compound, case, functional, remark, segregation energy relative to a substitutional site in bulk Al3Sc (negative = favorable segregation) [eV]
Sc substituting for Al at the Σ5 (310)[001] symmetric tilt grain boundary in L1_2-Al3Sc, "substituting on the most compressed Al site, one antisite atom per 1.06 nm²", r2SCAN, not checked against measurements, 0.26